Calculated properties

Formula  Space group  Case  Method  log₁₀ D*(Na) (value or upper bound, 600 K, 2% Na vacancies, MD with a DFT-corrected MLIP) [cm²/s]  log₁₀ σ_Na (ionic, 600 K, 2% of Na sites vacant, value or upper limit) [log₁₀ of S/cm]  Arrhenius activation energy of sodium diffusivity with 2% of sodium sites unoccupied from MD simulations using a DFT-corrected machine-learning potential [eV]
WNa5SbS8  No. 81  element: Na, temperature: 600, vacancies: 2  PET-MAD corrected by r²SCAN, by classical dynamics  -4.72  0.20  0.12